Computed values

Formula  Symmetry  Method  V/N [Å³ per atom]
Ca10AlTi8NbSi10O50  P-1  r2SCAN+rVV10  11.4